compound & system & method & remark & molecular adsorption energy (negative if bound) [eV] \\
\hline
a-SiO$_{2}$ (4.1 OH/nm²) & W(CO)6 adsorbed on a full inhibitor layer of (dimethylamino)trimethylsilane (bound by SiMe3(NMe2) + H* → SiC3H9* + C2H7N; 2.8 per nm²), less one molecule per cell,, 1.45 nm² periodic slab model & r2SCAN+rVV10 & not checked against measurements; one patch of a glass that a learned potential made; the slab has a lower form & -0.61 \\